DFT (r2SCAN) run on amorphous mixed oxide of indium, gallium and zinc in the atomic proportions 1:3:2, O atom (bonded to 1 In, 1 Ga and 1 Zn; 1.85 Å from the defect) at interstitial H (charge -1; as a hydroxyl; nearest metals Zn at 2.5 Å, In at 2.7 Å, Ga at 2.8 Å, In at 2.8 Å and In at 3.0 Å) (remark: such values missed their lab check; a learned potential made the glass; metals trap two of the electrons, and in HSE06 such forms are almost never as stable as charge +1; includes a lasting rearrangement of the glass) finished: ¹⁷O C_Q = 3.49 MHz, asymmetry η_Q of the quadrupole coupling tensor = 0.37